Simulation summary

When F-decorated Σ3 (112)[1-10] coherent twin boundary of bcc W (substituted for W, areal solute concentration 8.13 atoms/nm²) is calculated with LAK + Landauer transport (remark: the same calculation in r2SCAN missed its lab check on pure metals' clean boundaries; the solute changed the boundary's structure; may not be converged), the specific resistance added to the clean boundary's is 1.71 fΩ m², the specific resistance is 2.82 fΩ m², the mean electron reflection probability is 67.3 % and the Landauer conductance per area is 0.2391 ×10¹⁵ S/m².

When the gas-phase ligand-exchange TS for InH₂(CH₃) + SiH₄ → InH₃ + SiH₃CH₃ (on the singlet potential energy surface) is calculated with ωB97X-D3(BJ), the Si-C distance (forming bond) is 2.25 Å and the Si-C Mayer bond order (forming bond) is 0.61.

When a surface Si atom (bonded to 3 Co and 2 Si, and to I and Hf of the adsorbate; level with the adsorbate-free surface's top heavy atom; one of 2 alike) beside reacted HfI4 (split into HfI3 (on Co and Si) and I (on Co and Si)) on bare CoSi₂(111) slab whose topmost trilayer is Si–Co–Si (θ = 0.91 nm⁻²) is calculated with r2SCAN ΔSCF on r2SCAN+rVV10 geometries (remark: its lab check passed, but had no case like this; other products may be lower), the core-level Si 2p3/2 binding energy (from the Fermi level, calibrated to one measured line) is 99.25 eV, the core-level Si 2p3/2 binding-energy shift (relative to the substrate's own line) is -0.14 eV, the initial-state part of the Si 2p3/2 shift (relative to the substrate's own line) is -0.05 eV and the final-state (screening) part of the Si 2p3/2 shift (relative to the substrate's own line) is -0.09 eV.

When phosphorus trapped by the hafnium vacancy in hafnium mononitride (HfN) (space group No. 225) (P uptake from PH₃ with H₂ evolution, at a site bordered by 1 N, counting the cost of creating the vacancy by moving one Hf to its elemental phase) is calculated with r²SCAN (remark: not checked against measurements), the solution energy (without zero-point energy) is 5.10 eV and the solution energy (with zero-point energy) is 4.92 eV.

When Si₂H₆* scission to SiH₃SiH₂* + H* on Si-terminated IrSi (011) (axis convention b < a < c) precovered by 5.1 F nm⁻² (in-plane cell area 1.57 nm²) is calculated with harmonic transition-state theory on r2SCAN+rVV10//rev-vdW-DF2 (remark: the same calculation in rev-vdW-DF2 missed its lab check on clean surfaces' barriers; an adsorbed state may be short-lived; it may split as it lands), the log10 of the forward rate constant in s⁻¹ (200 °C) is 11.5, the log10 of the forward rate constant in s⁻¹ (300 °C) is 11.6 and the log10 of the forward rate constant in s⁻¹ (400 °C) is 11.7.

We ran r2SCAN+rVV10 on a single Si atom adsorbed on monolayer 1T-PtSe₂ (remark: this method missed its lab check on barriers; the adatom is metastable, as it's lower once it enters or rearranges the surface; it may sink or react before it hops; the program warned about an electronic state) and found that its hopping diffusion barrier in the easiest direction is 0.936 eV.

We ran PBEsol on r2SCAN geometries on an Re atom inserted into amorphous Ti₄₂Si₈N₅₀ (geometry-optimized from the largest cavities, site average) (remark: not checked against measurements; a learned potential made the glass; the glass settled further at some sites) and found that its solution energy (against bulk Re) is 0.62 eV.

When an O atom (bonded to 3 Ga at 1.85 to 1.91 Å) (the lower in coupling of 2 such) in amorphous gallium-zinc oxide (5:1 Ga:Zn) (quenched structure 6, no defects) is calculated with r²SCAN (remark: such values missed their lab check; a learned potential made the glass), the quadrupole coupling C_Q of ¹⁷O is 5.72 MHz and the field-gradient asymmetry η is 0.28.